DFT results

compound  symmetry  functional  nearest neighbours (Si–S) [Å]  nearest neighbours (Ba–S) [Å]
Ba3SiS5  I4/mcm  r²SCAN+rVV10  2.11  3.11